Computed values

[DFT-LDA] Ge2STe [R3m, rhombohedral], pressure: 6 GPa: frequency of the lowest Γ-point optical mode (negative values denote imaginary frequencies) = -48.73 1/cm
[SevenNet-0 (machine-learned potential)] Lu5In [P4/mmm, tetragonal], cell parameters taken from Y5In: frequency of the lowest Γ-point optical mode (negative values denote imaginary frequencies) = 19.15 1/cm